Calculated properties

Compound; Case; Theory; Shortest S-Ru distance from the solute [Å]; q_Bader of the S solute [e]; S solute Voronoi volume [Å^3]
S in the Σ7 (0001) twist grain boundary of HCP Ru; ground-state solute position, one solute per 1.33 nm² of boundary; r²SCAN; 2.31; -0.56; 13.3